compound; system; functional; remark; d_⊥ from the sheet midplane [angstrom]; Bader charge q on the Se atom [e]; m_Se within the PAW augmentation sphere [Bohr magnetons]; minimum Se(guest)–W(sheet) distance [angstrom]; maximum displacement of the membrane atoms [angstrom]; energy cost of deforming the sheet [eV]
one Se atom on free-standing monolayer 1H-WS2 with two S vacancies, one in each face and as close as they can be; at the transition state for passing through; r²SCAN+rVV10; bonds of the sheet break open; 0.00; -0.65; 0.06; 2.30; 0.67; 5.47